Relaxed structures from a DFT study of CoCp2 adsorbed on bare NiSi(010), in the setting Pnma, whose b is the shortest axis

They can include metastable forms and reference structures, such as a clean host or a free molecule. Learned potentials proposed many of the starting structures, and made any amorphous part.

A slab (10 C, 1 Co, 10 H, 40 Ni and 40 Si atoms), relaxed in r2SCAN+rVV10 with the first 32 atoms held:
101
Lattice="10.1792 0 0 0 11.0949 0 0 0 28" pbc="T T F"
Si 4.181 0.468 5
Si 9.271 0.468 5
Si 1.636 2.305 5
Si 6.726 2.305 5
Ni 5.048 3.819 5
Ni 10.138 3.819 5
Ni 2.503 4.502 5
Ni 7.593 4.502 5
Si 4.181 6.016 5
Si 9.271 6.016 5
Si 1.636 7.853 5
Si 6.726 7.853 5
Ni 5.048 9.367 5
Ni 10.138 9.367 5
Ni 2.503 10.049 5
Ni 7.593 10.049 5
Ni 2.586 1.046 6.674
Ni 7.676 1.046 6.674
Ni 0.041 1.728 6.674
Ni 5.131 1.728 6.674
Si 3.453 3.242 6.674
Si 8.543 3.242 6.674
Si 0.908 5.079 6.674
Si 5.998 5.079 6.674
Ni 2.586 6.593 6.674
Ni 7.676 6.593 6.674
Ni 0.041 7.276 6.674
Ni 5.131 7.276 6.674
Si 3.453 8.79 6.674
Si 8.543 8.79 6.674
Si 0.908 10.627 6.674
Si 5.998 10.627 6.674
Si 4.169 0.338 8.237
Si 9.279 0.332 8.218
Si 1.646 2.442 8.227
Si 6.716 2.436 8.22
Ni 5.022 3.892 8.35
Ni 7.575 4.57 8.338
Ni 10.131 9.294 8.347
Ni 7.569 9.982 8.344
Ni 10.109 3.898 8.362
Ni 2.491 4.586 8.371
Si 4.187 6.103 8.431
Si 9.267 6.068 8.373
Si 1.639 7.777 8.397
Si 6.71 7.796 8.385
Ni 5.029 9.287 8.37
Ni 2.474 9.955 8.406
Ni 2.579 1.064 9.733
Ni 7.677 1.067 9.685
Ni 0.039 1.729 9.681
Ni 5.131 1.703 9.728
Si 3.434 3.175 9.931
Si 8.502 3.184 9.934
Si 5.989 10.675 9.927
Si 0.848 10.698 9.972
Si 6.051 5.03 10.121
Ni 7.677 6.632 10.091
Ni 0.022 7.238 10.113
Si 8.582 8.871 10.127
Si 0.879 5.051 10.164
Ni 2.553 6.612 10.185
Si 3.509 8.786 10.178
Ni 5.161 7.219 10.251
Ni 5.031 3.504 11.494
Ni 10.068 3.491 11.518
Ni 2.494 10.331 11.464
Ni 7.56 10.41 11.506
Si 4.311 0.645 11.593
Si 9.307 0.851 11.578
Si 6.756 1.923 11.618
Si 1.698 2.052 11.592
Ni 2.429 4.242 11.562
Ni 7.505 4.164 11.622
Si 4.151 5.637 11.617
Si 1.558 8.173 11.649
Ni 5.083 9.547 11.585
Si 9.156 5.687 11.693
Ni 10.06 9.727 11.716
Si 6.865 8.101 11.806
H 9.125 8.082 12.587
Co 8.236 6.916 13.393
C 9.899 8.236 13.426
C 1.099 7.641 13.51
H 1.213 6.563 13.607
H 6.86 4.417 13.806
H 5.502 6.714 14.114
C 9.945 9.483 14.069
H 9.098 10.143 14.195
C 7.244 5.322 14.267
C 1.814 8.535 14.414
C 6.509 6.532 14.459
H 2.839 8.378 14.722
C 1.047 9.631 14.696
H 9.305 4.742 14.923
C 8.517 5.479 14.902
C 7.314 7.422 15.223
H 1.361 10.501 15.254
C 8.546 6.764 15.492
H 7.043 8.422 15.525
H 9.39 7.198 16.008

A slab (10 C, 1 Co, 10 H, 40 Ni and 40 Si atoms), relaxed in r2SCAN+rVV10 with the first 32 atoms held:
101
Lattice="10.1792 0 0 0 11.0949 0 0 0 28" pbc="T T F"
Si 4.181 0.468 5
Si 9.271 0.468 5
Si 1.636 2.305 5
Si 6.726 2.305 5
Ni 5.048 3.819 5
Ni 10.138 3.819 5
Ni 2.503 4.502 5
Ni 7.593 4.502 5
Si 4.181 6.016 5
Si 9.271 6.016 5
Si 1.636 7.853 5
Si 6.726 7.853 5
Ni 5.048 9.367 5
Ni 10.138 9.367 5
Ni 2.503 10.049 5
Ni 7.593 10.049 5
Ni 2.586 1.046 6.674
Ni 7.676 1.046 6.674
Ni 0.041 1.728 6.674
Ni 5.131 1.728 6.674
Si 3.453 3.242 6.674
Si 8.543 3.242 6.674
Si 0.908 5.079 6.674
Si 5.998 5.079 6.674
Ni 2.586 6.593 6.674
Ni 7.676 6.593 6.674
Ni 0.041 7.276 6.674
Ni 5.131 7.276 6.674
Si 3.453 8.79 6.674
Si 8.543 8.79 6.674
Si 0.908 10.627 6.674
Si 5.998 10.627 6.674
Ni 5.033 3.773 8.34
Ni 10.134 3.782 8.334
Ni 7.562 4.462 8.343
Si 4.181 5.948 8.295
Si 9.26 5.937 8.265
Si 1.644 7.931 8.281
Si 6.711 7.905 8.278
Ni 5.031 9.391 8.327
Si 4.177 0.498 8.371
Si 9.264 0.497 8.351
Si 1.652 2.28 8.368
Si 6.719 2.263 8.374
Ni 2.493 4.454 8.4
Ni 10.124 9.419 8.377
Ni 2.491 10.091 8.363
Ni 7.581 10.088 8.351
Ni 0.031 7.274 9.82
Ni 2.571 6.6 9.872
Ni 7.657 6.58 9.854
Ni 5.138 7.244 9.89
Ni 0.048 1.748 10.028
Si 8.551 3.265 10.042
Si 0.854 5.118 9.991
Si 5.963 5.082 9.993
Si 3.467 8.746 9.976
Si 8.505 8.732 9.95
Ni 2.582 1.075 10.104
Ni 7.698 1.074 10.108
Ni 5.132 1.691 10.107
Si 3.502 3.234 10.135
Si 6.024 10.601 10.053
Si 0.899 10.675 10.106
Ni 2.456 4.611 11.49
Ni 7.556 4.649 11.547
Ni 5.061 9.204 11.529
Ni 10.074 9.246 11.473
Ni 2.465 9.921 11.535
Ni 7.573 9.935 11.53
Si 4.201 0.222 11.621
Ni 10.037 3.998 11.636
Si 4.172 6.096 11.603
Si 9.257 6.201 11.596
Si 1.638 7.795 11.579
Si 9.266 0.351 11.715
Si 6.679 2.339 11.68
Si 1.577 2.471 11.715
Ni 5.049 3.956 11.667
Si 6.845 7.768 11.661
H 8.727 3.424 12.648
C 9.761 1.34 13.278
C 1.099 1.601 13.461
C 9.181 2.741 13.511
Co 7.2 3.18 13.603
H 1.716 0.724 13.658
H 4.315 3.461 13.846
H 9.439 0.731 14.143
C 1.129 2.702 14.436
C 5.266 3.409 14.366
C 10.141 3.404 14.378
H 5.851 5.558 14.534
H 5.55 1.207 14.711
H 9.97 4.365 14.843
C 6.056 4.527 14.779
C 5.9 2.219 14.851
H 2.017 3.012 14.975
C 7.152 4.047 15.523
C 7.07 2.617 15.553
H 7.778 1.954 16.027
H 7.927 4.649 15.968

A slab (40 Ni and 40 Si atoms), relaxed in r2SCAN+rVV10 with the first 32 atoms held:
80
Lattice="10.1792 0 0 0 11.0949 0 0 0 24" pbc="T T F"
Si 4.181 0.468 5
Si 9.271 0.468 5
Si 1.636 2.305 5
Si 6.726 2.305 5
Ni 5.048 3.819 5
Ni 10.138 3.819 5
Ni 2.503 4.502 5
Ni 7.593 4.502 5
Si 4.181 6.016 5
Si 9.271 6.016 5
Si 1.636 7.853 5
Si 6.726 7.853 5
Ni 5.048 9.367 5
Ni 10.138 9.367 5
Ni 2.503 10.049 5
Ni 7.593 10.049 5
Ni 2.586 1.046 6.674
Ni 7.676 1.046 6.674
Ni 0.041 1.728 6.674
Ni 5.131 1.728 6.674
Si 3.453 3.242 6.674
Si 8.543 3.242 6.674
Si 0.908 5.079 6.674
Si 5.998 5.079 6.674
Ni 2.586 6.593 6.674
Ni 7.676 6.593 6.674
Ni 0.041 7.276 6.674
Ni 5.131 7.276 6.674
Si 3.453 8.79 6.674
Si 8.543 8.79 6.674
Si 0.908 10.627 6.674
Si 5.998 10.627 6.674
Si 4.182 0.32 8.212
Si 9.271 0.321 8.212
Si 1.636 2.453 8.212
Si 6.726 2.453 8.212
Ni 5.019 3.907 8.352
Ni 10.108 3.908 8.351
Ni 2.485 4.587 8.372
Ni 7.574 4.586 8.371
Si 4.165 6.108 8.419
Si 9.254 6.108 8.419
Si 1.62 7.761 8.419
Si 6.71 7.76 8.419
Ni 5.029 9.282 8.371
Ni 10.119 9.282 8.372
Ni 2.474 9.961 8.352
Ni 7.563 9.962 8.351
Ni 2.587 1.061 9.667
Ni 7.676 1.062 9.669
Ni 0.042 1.713 9.668
Ni 5.132 1.711 9.668
Si 3.432 3.169 9.928
Si 8.521 3.171 9.929
Si 0.886 10.7 9.928
Si 5.977 10.698 9.929
Si 0.931 5.004 10.16
Si 6.023 5.004 10.161
Ni 2.538 6.643 10.232
Ni 7.628 6.644 10.233
Ni 5.084 7.225 10.233
Ni 10.172 7.225 10.233
Si 3.478 8.864 10.161
Si 8.565 8.865 10.16
Ni 5.01 3.4 11.539
Ni 10.1 3.399 11.54
Ni 2.465 10.469 11.539
Ni 7.554 10.47 11.541
Si 4.273 0.843 11.613
Si 9.363 0.845 11.613
Si 1.729 1.929 11.612
Si 6.817 1.928 11.614
Ni 2.425 4.155 11.605
Ni 7.514 4.154 11.608
Si 4.131 5.573 11.631
Si 9.221 5.573 11.634
Si 1.586 8.296 11.63
Si 6.677 8.295 11.635
Ni 4.97 9.713 11.607
Ni 10.059 9.713 11.605

A slab (10 C, 1 Co, 10 H, 40 Ni and 40 Si atoms), relaxed in rev-vdW-DF2 with the first 32 atoms held:
101
Lattice="10.2708 0 0 0 11.1947 0 0 0 28.252" pbc="T T F"
Si 4.219 0.472 5.045
Si 9.354 0.472 5.045
Si 1.651 2.326 5.045
Si 6.787 2.326 5.045
Ni 5.093 3.853 5.045
Ni 10.229 3.853 5.045
Ni 2.526 4.543 5.045
Ni 7.661 4.543 5.045
Si 4.219 6.07 5.045
Si 9.354 6.07 5.045
Si 1.651 7.924 5.045
Si 6.787 7.924 5.045
Ni 5.093 9.451 5.045
Ni 10.229 9.451 5.045
Ni 2.526 10.139 5.045
Ni 7.661 10.139 5.045
Ni 2.609 1.055 6.734
Ni 7.745 1.055 6.734
Ni 0.041 1.744 6.734
Ni 5.177 1.744 6.734
Si 3.484 3.271 6.734
Si 8.62 3.271 6.734
Si 0.916 5.125 6.734
Si 6.052 5.125 6.734
Ni 2.609 6.652 6.734
Ni 7.745 6.652 6.734
Ni 0.041 7.341 6.734
Ni 5.177 7.341 6.734
Si 3.484 8.869 6.734
Si 8.62 8.869 6.734
Si 0.916 10.723 6.734
Si 6.052 10.723 6.734
Si 9.351 0.394 8.341
Si 6.755 2.403 8.335
Si 4.186 0.408 8.36
Si 1.648 2.397 8.357
Ni 5.069 3.899 8.415
Ni 10.207 3.9 8.431
Ni 2.517 4.591 8.423
Ni 7.643 4.582 8.399
Si 9.345 6.093 8.423
Si 1.642 7.878 8.446
Si 6.761 7.894 8.43
Ni 5.076 9.404 8.419
Ni 10.223 9.409 8.409
Ni 7.645 10.097 8.416
Si 4.212 6.128 8.474
Ni 2.499 10.08 8.471
Ni 7.728 1.078 9.882
Ni 0.027 1.747 9.906
Ni 5.169 1.716 9.948
Ni 2.599 1.077 9.976
Si 3.483 3.234 10.049
Si 8.579 3.24 10.042
Si 6.04 10.749 10.029
Ni 7.75 6.682 10.114
Si 0.865 10.774 10.08
Si 0.925 5.114 10.179
Si 6.093 5.099 10.152
Ni 2.593 6.672 10.204
Ni 0.032 7.304 10.156
Si 3.552 8.84 10.185
Si 8.67 8.913 10.167
Ni 5.224 7.291 10.26
Ni 2.51 10.26 11.547
Ni 5.076 3.693 11.609
Ni 10.164 3.689 11.596
Ni 7.62 10.331 11.581
Si 4.295 0.495 11.715
Si 9.316 0.698 11.706
Si 6.805 2.136 11.732
Si 1.671 2.254 11.719
Ni 7.58 4.339 11.705
Ni 2.478 4.398 11.655
Si 4.203 5.824 11.739
Si 9.27 5.822 11.743
Si 1.581 8.141 11.736
Ni 5.125 9.534 11.664
Ni 10.159 9.717 11.804
Si 6.913 8.081 11.885
H 9.18 8.136 12.664
Co 8.279 6.939 13.478
C 9.965 8.235 13.519
C 1.06 7.598 13.594
H 1.148 6.507 13.673
H 6.886 4.428 13.942
C 10.052 9.476 14.186
H 5.539 6.749 14.255
H 9.222 10.166 14.326
C 7.288 5.34 14.387
C 1.804 8.452 14.517
C 6.561 6.565 14.582
H 2.83 8.255 14.827
C 1.068 9.573 14.818
H 9.365 4.746 15.012
C 8.574 5.493 15.001
C 7.384 7.454 15.333
H 1.41 10.43 15.397
C 8.623 6.787 15.583
H 7.121 8.463 15.64
H 9.482 7.218 16.094

A slab (10 C, 1 Co, 10 H, 40 Ni and 40 Si atoms), relaxed in vdW-DF2 with the first 32 atoms held:
101
Lattice="10.5823 0 0 0 11.5342 0 0 0 29.1088" pbc="T T F"
Si 4.347 0.486 5.198
Si 9.638 0.486 5.198
Si 1.701 2.396 5.198
Si 6.992 2.396 5.198
Ni 5.248 3.97 5.198
Ni 10.54 3.97 5.198
Ni 2.602 4.68 5.198
Ni 7.894 4.68 5.198
Si 4.347 6.254 5.198
Si 9.638 6.254 5.198
Si 1.701 8.164 5.198
Si 6.992 8.164 5.198
Ni 5.248 9.738 5.198
Ni 10.54 9.738 5.198
Ni 2.602 10.447 5.198
Ni 7.894 10.447 5.198
Ni 2.688 1.087 6.938
Ni 7.98 1.087 6.938
Ni 0.043 1.796 6.938
Ni 5.334 1.796 6.938
Si 3.59 3.37 6.938
Si 8.881 3.37 6.938
Si 0.944 5.28 6.938
Si 6.236 5.28 6.938
Ni 2.688 6.854 6.938
Ni 7.98 6.854 6.938
Ni 0.043 7.564 6.938
Ni 5.334 7.564 6.938
Si 3.59 9.138 6.938
Si 8.881 9.138 6.938
Si 0.944 11.048 6.938
Si 6.236 11.048 6.938
Si 4.297 0.447 8.629
Si 9.614 0.441 8.618
Si 1.681 2.447 8.632
Si 6.944 2.45 8.606
Ni 7.896 4.671 8.633
Si 6.948 8.178 8.634
Ni 10.551 9.747 8.648
Ni 5.239 4.014 8.653
Ni 10.546 4.024 8.686
Ni 2.612 4.679 8.664
Si 9.629 6.244 8.66
Si 4.323 6.269 8.697
Si 1.67 8.155 8.672
Ni 5.251 9.744 8.656
Ni 2.611 10.38 8.712
Ni 7.894 10.403 8.669
Ni 7.934 1.135 10.257
Ni 5.291 1.738 10.32
Ni 0.009 1.786 10.3
Si 8.861 3.308 10.33
Ni 7.959 6.886 10.318
Si 6.233 11.098 10.348
Si 0.943 11.154 10.328
Ni 2.667 1.152 10.363
Si 3.603 3.321 10.364
Si 0.964 5.344 10.438
Si 6.259 5.311 10.388
Si 8.902 9.07 10.395
Ni 2.667 6.912 10.465
Ni 0.015 7.502 10.463
Ni 5.368 7.484 10.5
Si 3.684 9.065 10.451
Ni 2.578 10.466 11.808
Ni 7.886 10.493 11.826
Ni 5.236 3.932 11.879
Ni 10.452 3.984 11.864
Ni 7.811 4.524 11.905
Ni 2.573 4.611 11.917
Ni 5.331 9.745 11.935
Ni 10.485 9.927 11.871
Si 4.38 0.34 12.045
Si 9.563 0.529 12.065
Si 6.945 2.358 12.066
Si 1.637 2.502 12.051
Si 4.322 6.069 12.089
Si 9.441 6.112 12.129
Si 1.605 8.36 12.069
Si 7.167 8.271 12.257
H 9.585 8.578 13.444
H 1.131 6.671 13.908
Co 8.483 7.171 13.976
C 1.134 7.759 13.974
C 10.411 8.487 14.176
H 6.813 4.82 14.364
C 7.31 5.624 14.882
H 5.741 7.235 14.911
C 2.031 8.364 14.967
H 3.049 8.042 15.133
C 0.048 9.501 15.106
C 6.725 6.905 15.202
H 9.913 10.265 15.372
H 9.29 4.734 15.453
C 8.602 5.563 15.505
C 1.391 9.412 15.599
C 7.657 7.625 15.995
C 8.814 6.792 16.177
H 1.832 10.084 16.32
H 7.524 8.623 16.383
H 9.71 7.072 16.708
